Crystal; Symmetry; Case; Theory; Average outward relaxation of the first-neighbor shell around the defect [angstrom]; Largest displacement of a host atom [angstrom]
Ni2CoV3Si3; P3m1; neutral Si-on-Ni antisite defect (Si(Ni)) (next to 1 Si and 7 V), cell size N_atoms = 36; r²SCAN; 0.062; 0.260
RhNb7; R-3m; neutral vacancy on the Nb sublattice (V(Nb)) (site 1 of 3), cell size N_atoms = 32; r²SCAN; -0.056; 0.136
NbZr2; P4/nmm; neutral vacancy on the Zr sublattice (V(Zr)) (13-fold site), cell size N_atoms = 24; r²SCAN; -0.001; 0.082
In3Al3P5Sb; Cm; neutral P vacancy (site 1 of 5), 36-atom cell; r²SCAN; -0.048; 0.471
Ni3RhSr2Sb4; P-4m2; neutral vacancy on the Ni sublattice (V(Ni)) (4-fold site), cell size N_atoms = 30; r²SCAN; 0.067; 0.119
VAg3Se4; P-43m; neutral Se-on-Ag antisite defect (Se(Ag)), cell size N_atoms = 32; r²SCAN; -0.184; 0.486
CdPbSrO2Cl2; Cm; neutral Pb-on-Cd antisite defect (Pb(Cd)), cell size N_atoms = 28; r²SCAN; 0.275; 0.288
Ba2RhIr3Sn4; P-4m2; neutral Ba vacancy, 30-atom cell; r²SCAN; -0.034; 0.101
CuSbSe; Pnma; neutral Sb-on-Se antisite defect (Sb(Se)), cell size N_atoms = 24; r²SCAN; 0.105; 0.161
In6Pd6Sr; C2/m; neutral vacancy on the In sublattice (V(In)) (site 3 of 3), cell size N_atoms = 26; r²SCAN; 0.041; 0.439
TiHf3Se6Te2; P2/m; neutral Ti-on-Te antisite defect (Ti(Te)), cell size N_atoms = 24; r2SCAN+D3(BJ); -0.121; 0.233
MnNb2Ta2; I4/mmm; neutral vacancy on the Nb sublattice (V(Nb)), cell size N_atoms = 25; r²SCAN; -0.028; 0.103
Sc2Ba2Sb2P; I4/mmm; neutral Sc-on-Sb antisite defect (Sc(Sb)), cell size N_atoms = 35; r²SCAN; 0.327; 0.353
HgNa2Br4; Cmmm; neutral vacancy on the Hg sublattice (V(Hg)), cell size N_atoms = 28; r²SCAN; 0.233; 0.545
Cu2Ag; I4/mmm; neutral vacancy on the Cu sublattice (V(Cu)), cell size N_atoms = 27; r²SCAN; -0.027; 0.120
Fe2Si3; P-3m1; neutral Si-on-Fe antisite defect (Si(Fe)), cell size N_atoms = 30; r²SCAN; 0.089; 0.266